Simulation summary

We ran r²SCAN molecular dynamics on one impact of a neutral 25 eV Ar atom on β-Si3N4(0001) carrying 6.0 NH2 and 6.0 NH per nm² and 2.7 nm⁻² of added HCl (θ = 0°, aim point 0.1 Å from the topmost Si atom, impact parameters 1.66 Å to H at 4.3 Å above the top and 1.73 Å to N at 3.3 Å above the top, T = 0 K, depth positive below the host's topmost atom and negative above) (remark: one trajectory, not a mean) and found that its nearest-neighbor distance dNN of the projectile at 1.2 fs is 2.98 Å, its nearest-neighbor distance dNN of the projectile at 7.1 fs is 2.46 Å, its nearest-neighbor distance dNN of the projectile at 13 fs is 2.05 Å, its nearest-neighbor distance dNN of the projectile at 18.9 fs is 1.88 Å, its nearest-neighbor distance dNN of the projectile at 25 fs is 1.98 Å and its nearest-neighbor distance dNN of the projectile at 31.2 fs is 2.00 Å.
We ran r²SCAN molecular dynamics on one impact of a neutral 25 eV He atom on Si(100)-2×1 fully covered by Br-Si-Si-Br dimers (normal incidence, aimed 0.1 Å from the highest Si atom, on a line passing 0.77 Å from an Br 2.1 Å above the top and 0.10 Å from an Si at the top, slab at 0 K, depths below the host's highest atom, negative above it) (remark: one trajectory, not a mean) and found that its nearest-neighbor distance dNN of the projectile at 0.4 fs is 3.07 Å, its nearest-neighbor distance dNN of the projectile at 2.2 fs is 2.45 Å, its nearest-neighbor distance dNN of the projectile at 4.1 fs is 1.85 Å, its nearest-neighbor distance dNN of the projectile at 6.2 fs is 1.32 Å, its nearest-neighbor distance dNN of the projectile at 7.7 fs is 1.14 Å and its nearest-neighbor distance dNN of the projectile at 8.8 fs is 1.20 Å.